Calculated properties

At the r²SCAN level, TaP (I41md, No. 109) (biaxial ε∥ = -0.8%, (001) plane) shows a volume of 15.6 A^3/atom. At the HSE level, ScPtPdIn (Imm2) shows a computed bandgap of 0.00 eV.